Computed values

HSE06 gives a neutral interstitial fluorine atom in Cd$_5$Se$_3$Te$_4$Zn$_2$ (space group #1) (28-atom cell, chemical potentials of the pure elements) (remark: doubtful: it includes the strain energy of another functional's geometry) an E$_f$ of -1.3 eV.
r2SCAN gives Ti6MoCu (space group I4/mmm) a formation enthalpy of 0.0 eV/atom.
PBEsol+D3(BJ) predicts that bismuth replacing tin in strontium stannate (space group #63) (1-in-6 replacement) (remark: doubtful: the moment doesn't fit the electron count, so bands are partly filled on this k-mesh) has a net spin magnetic moment per cell of 0.777 μB and a largest on-site spin moment of 0.118 μB.
LDA gives gallium replacing boron in BBaIr$_2$P (space group #107) (1-in-5 replacement) a DOS near E$_F$ (about ±0.4 eV) of 0.290 states/eV per atom.
PBEsol gives a neutral vacant platinum site (site 2 of 3) in Mg$_3$Pt$_2$Rh (space group #164) (calculated in a cell of 48 atoms) a DOS near E$_F$ (about ±0.4 eV) of 0.276 states/eV per atom.
HSE06 predicts that the (010) face of In$_2$Ni (space group #70) (4.7 Å thick film) has a DOS near E$_F$ (about ±0.2 eV) of 0.505 states/eV per atom.
r2SCAN gives tungsten replacing titanium in baddeleyite-type titanium dioxide (space group #14) (1-in-8 replacement) (remark: doubtful) a largest on-site spin moment of 0.680 μB.
r2SCAN gives scandium replacing titanium (12-fold site) in TiW (space group #146) (1-in-16 replacement) a DOS near E$_F$ (about ±0.4 eV) of 0.938 states/eV per atom.
optB88-vdW gives Bi substituting for Sn (site 2 of 3) in HfSn3S5Se3 (space group Pm) (1 in 9) (remark: doubtful) a net spin magnetic moment per cell of 0.226 μB and a largest on-site spin moment of 0.019 μB.
r²SCAN+SOC gives a neutral vacant zinc site (site 2 of 2) in CuHf$_4$Zn$_3$ (space group #123) (32-atom cell, chemical potentials of the pure elements) (remark: doubtful: it includes the strain energy of another functional's geometry) an E$_f$ of 1.9 eV.
PET-OMat-S+D3(BJ) (machine-learned potential) gives a neutral Li interstitial in As2SSe2 (space group R-3m) (35-atom cell, from the pure elements) an E$_f$ of -1.3 eV.
LAK gives a neutral vacant antimony site in a sheet of ClSbTe (calculated in a cell of 36 atoms) a net spin magnetic moment per cell of 1 μB and a largest on-site spin moment of 0.202 μB.
r²SCAN+rVV10 predicts that the (010) face of BiGaO$_3$ (space group #26) (17.6 Å thick film) has an E$_{vac}$ − E$_{VBM}$ of 5.5 eV.
r2SCAN predicts that the (110) face of In$_4$Ni$_3$ (space group #12) (11.6 Å thick film) has an average nearest-neighbor distance of 2.547 Å, a geometric slab thickness excluding atomic radii of 10.77 Å and a minimum interatomic distance of 2.453 Å.
r2SCAN predicts that a freestanding sheet of AlGaSSe (space group #164) (2-layer) has an E$_{vac}$ − E$_{VBM}$ of 6.5 eV.
PBEsol predicts that the (100) face of FePd$_8$ (space group #139) (8.2 Å thick film) has a DOS near E$_F$ (about ±0.2 eV) of 1.236 states/eV per atom, a spin polarisation of the electronic states near the Fermi level of -30.07 % and a largest on-site spin moment of 3.373 μB.
r2SCAN predicts that the (100) surface of FePt2Ni (space group I-4m2) (7.4 Å film) has a DOS near E$_F$ (about ±0.2 eV) of 0.851 states/eV per atom, a spin polarisation of the electronic states near the Fermi level of -52.49 % and a largest on-site spin moment of 3.455 μB.
rev-vdW-DF2 predicts that the (100) face of NiPtRhW (space group #119) (3.8 Å thick film) has a work function of 5.4 eV.
HSE06 gives AlCaFGeO$_4$ (space group #15) an atomic volume of 11 A^3/atom.
HISS gives a neutral vacant magnesium site in MgSr$_5$Zn$_2$ (space group #69) (calculated in a cell of 32 atoms) a DOS near E$_F$ (about ±0.4 eV) of 0.911 states/eV per atom.
r2SCAN predicts that a neutral hydrogen self-interstitial in CaH$_6$IrNa (space group #216) (calculated in a cell of 72 atoms) has a maximum displacement of a host atom from its unrelaxed position of 0.853 Å.
rMS-RPBEl predicts that a thin film exposing the (110) face of IO$_2$PbSb (film thickness ~11 Å, plane indexed on the ordered lattice, Cl replacing the outermost I atoms) has an E$_{vac}$ − E$_{VBM}$ of 5.6 eV.
optPBE-vdW gives the (010) surface of PuOsB4 (space group Cmmm) (14.1 Å film) (remark: not the ground state) a DOS near E$_F$ (about ±0.2 eV) of 0.948 states/eV per atom, a spin polarisation of the electronic states near the Fermi level of 76.12 % and a largest on-site spin moment of 4.652 μB.
LDA predicts that Cr$_5$Mo$_4$ (space group #139) has a DOS near E$_F$ (about ±0.2 eV) of 0.731 states/eV per atom.